Simulation summary

C4H7BrAtNS2 (Cc) was studied in PET-MAD-S 1.6 (machine-learned potential), where its formation energy per atom equals -0.16 eV atom⁻¹.